Wulff-shaped particle of brookite (Pbca) TiO2, with water at a chemical potential of -1.0 eV from a free molecule's energy at 0 K, from bulk and surface energies alone; one-shot HSE06 on r²SCAN+rVV10 orbitals and geometries (remark: the same calculation in r2SCAN+rVV10 missed its lab check; probably wrong, as the bulk phases come out in the wrong order); equivalent sphere diameter above which it is more stable than the rutile (P42/mnm) phase (at that phase's density) 4.8 nm